Within r²SCAN+rVV10, the band of the rock of CH3 bonded to Si (mixed with the antisymmetric Si-C stretch of CH3 bonded to Si; the 3rd highest in wavenumber of 3 such; one mode per cell) at the reacting site before the step O-SiMe3* + BCl3 → O-BCl2* + SiMe3Cl (earlier: SiMe3(NMe2) binds at O-H and loses NMe2 as HNMe2) on α-cristobalite SiO₂(101) surface with 4.9 single silanol groups per nm² (cell area 1.6 nm²) is found to have a proportion of the band due to the named motion of 46 %.